Simulation summary

According to r2SCAN, PtAg2Au5 intermetallic (space group Pbam) has a bare intraband plasma frequency ħω_p of 6.62 eV, an unscreened plasma energy (minimum over polarisation directions) of 6.48 eV, a −ε1/ε2 at 633 nm of 0.82, a solar energy absorption of an opaque layer of 28 %, a light transmittance τv of a 10 nm layer of 35 % and a bandwidth of hyperbolic dispersion of 0.00 eV.
According to r2SCAN+rVV10, Bi2La4SbN2 (space group C2/m) has a bare intraband plasma frequency ħω_p of 2.33 eV, an unscreened plasma energy (minimum over polarisation directions) of 0.23 eV, a lowest-energy plasmon of 12.18 eV, a solar energy absorption of an opaque layer of 57 %, a light transmittance τv of a 10 nm layer of 42 % and a bandwidth of hyperbolic dispersion of 0.54 eV.
At the r2SCAN level, RhCu6 intermetallic (space group R-3m) shows a bare intraband plasma frequency ħω_p of 4.81 eV, an unscreened plasma energy (minimum over polarisation directions) of 3.94 eV, a −ε1/ε2 at 633 nm of 0.68, a solar energy absorption of an opaque layer of 31 %, a light transmittance τv of a 10 nm layer of 24 % and a bandwidth of hyperbolic dispersion of 0.00 eV.
According to r2SCAN, FePt2Be (space group P4/mmm) has a bare intraband plasma frequency ħω_p of 6.82 eV, an unscreened plasma energy (minimum over polarisation directions) of 6.61 eV, a lowest-energy plasmon of 18.52 eV, a −ε1/ε2 at 633 nm of 0.02, a solar energy absorption of an opaque layer of 38 % and a light transmittance τv of a 10 nm layer of 21 %.
At the r2SCAN level, Sc3AgS (scandium silver sulfide) (space group Pnma) shows a bare intraband plasma frequency ħω_p of 1.96 eV, an unscreened plasma energy (minimum over polarisation directions) of 1.01 eV, a lowest-energy plasmon of 13.09 eV, a −ε1/ε2 at 633 nm of 0.27, a solar energy absorption of an opaque layer of 47 % and a light transmittance τv of a 10 nm layer of 43 %.
According to r2SCAN, TaMoN (space group P4/nmm) has a bare intraband plasma frequency ħω_p of 5.53 eV, an unscreened plasma energy (minimum over polarisation directions) of 2.05 eV, a solar energy absorption of an opaque layer of 43 %, a light transmittance τv of a 10 nm layer of 24 %, a bandwidth of hyperbolic dispersion of 0.44 eV and an interband ε2 averaged over 800–2500 nm of 17.
At the r2SCAN level, Sc4RhPdGa2 intermetallic (space group R-3m) shows a bare intraband plasma frequency ħω_p of 4.79 eV, an unscreened plasma energy (minimum over polarisation directions) of 4.65 eV, a lowest-energy plasmon of 13.40 eV, a solar energy absorption of an opaque layer of 46 %, a light transmittance τv of a 10 nm layer of 48 % and a bandwidth of hyperbolic dispersion of 0.00 eV.
At the r2SCAN level, Pd4ZnIn3 (space group P4/mmm) shows a bare intraband plasma frequency ħω_p of 7.20 eV, an unscreened plasma energy (minimum over polarisation directions) of 6.50 eV, a lowest-energy plasmon of 11.83 eV, a −ε1/ε2 at 633 nm of 1.5, a solar energy absorption of an opaque layer of 28 % and a light transmittance τv of a 10 nm layer of 55 %.